First-principles data

OH-terminated amorphous HfO₂ (6.7 OH nm⁻²), reaction O-H* + LaCp3 → O-La(C5H5)2* + CpH (LaCp3 = tris(cyclopentadienyl)lanthanum) at a full inhibitor layer of butanethiol (bound by BuSH + OH* → C4H9S* + H2O; 3.3 per nm²), 1.19 nm² cell, gas at 10 Pa | transition-state theory on r²SCAN+rVV10 (remark: not checked against measurements; one patch of a glass that a learned potential made; the inhibitors move aside, over an unknown barrier; with estimated vibrations) | log10 of the net turnover frequency in s⁻¹ at 150 °C, neglecting competing reactions: -10.0 | log10 of the net turnover frequency in s⁻¹ at 250 °C, neglecting competing reactions: -8.4 | log10 of the net turnover frequency in s⁻¹ at 350 °C, neglecting competing reactions: -7.4
OH-terminated amorphous SiO₂ (4.1 OH nm⁻²), reaction O-[C5H10F3Si]* + MoCl5 → O-MoCl4* + [C5H10F3Si]Cl at a full inhibitor layer of (dimethylamino)dimethyl(3,3,3-trifluoropropyl)silane (bound by SiMe2(C2H4CF3)(NMe2) + H* → SiC5H10F3* + C2H7N; 2.1 per nm²), less one molecule per cell,, 1.45 nm² cell, gas at 10 Pa | transition-state theory on HSE06-D3(BJ)//r²SCAN+rVV10 (remark: not checked against measurements; one patch of a glass that a learned potential made; the slab has a lower form; with estimated vibrations) | log10 of the net turnover frequency in s⁻¹ at 250 °C, neglecting competing reactions: -15.1 | log10 of the net turnover frequency in s⁻¹ at 400 °C, neglecting competing reactions: -11.9 | log10 of the net turnover frequency in s⁻¹ at 550 °C, neglecting competing reactions: -9.8
bare TiN(100) surface, reaction [C2H5O]* + Mo(cht)(CO)3 → [C2H5O]Mo(cht)(CO)2* + CO (Mo(cht)(CO)3 = tricarbonyl(cycloheptatriene)molybdenum) at a full inhibitor layer of ethanol (bound by EtOH → C2H5O* + ½ H2; 6.7 per nm²), less one molecule per cell,, 1.78 nm² cell, gas at 10 Pa | transition-state theory on rev-vdW-DF2//r²SCAN+rVV10 (remark: not checked against measurements; a spectator ligand has slipped on or left its metal; its electronic state is in doubt; no saddle was found; the products lie above the transition state; with estimated vibrations) | log10 of the net turnover frequency in s⁻¹ at 150 °C, neglecting competing reactions: -23.5 | log10 of the net turnover frequency in s⁻¹ at 250 °C, neglecting competing reactions: -19.0 | log10 of the net turnover frequency in s⁻¹ at 350 °C, neglecting competing reactions: -15.9
clean W(110), reaction PC8H19O3* → C8H18 + PHO3* at a full inhibitor layer of octylphosphonic acid (bound by OctPO3H2 → PC8H18O3* + ½ H2; 5.4 per nm²), 1.48 nm² cell | transition-state theory on optB88-vdW//r²SCAN+rVV10 (remark: r2SCAN+rVV10 missed its lab check on layers' densities and losses; faster ways of decomposing weren't searched; other bonds change too; the products may lie far above their lowest places; with estimated vibrations) | log10 of the net turnover frequency in s⁻¹ at 150 °C, neglecting competing reactions: -9.3 | log10 of the net turnover frequency in s⁻¹ at 250 °C, neglecting competing reactions: -4.9 | log10 of the net turnover frequency in s⁻¹ at 350 °C, neglecting competing reactions: -2.0 | log10 of the net turnover frequency in s⁻¹ at 450 °C, neglecting competing reactions: 0.2